Computed values

ordered Ta0.5Nb0.5W in P2/m was studied in MACE-MPA-0 (machine-learned potential), where its VRH shear modulus G equals 92.81 GPa and its Young's modulus (Voigt–Reuss–Hill average) equals 251.5 GPa.

orthorhombic iron ditelluride was studied in DFT (r2SCAN), where its VRH shear modulus G equals 80.11 GPa, its Young's modulus (Voigt–Reuss–Hill average) equals 188.7 GPa, its Voigt-Reuss-Hill Poisson ratio ν_VRH equals 0.178, its longitudinal wave speed c_L in a polycrystal equals 5.014 km/s and its polycrystalline shear wave velocity equals 3.140 km/s.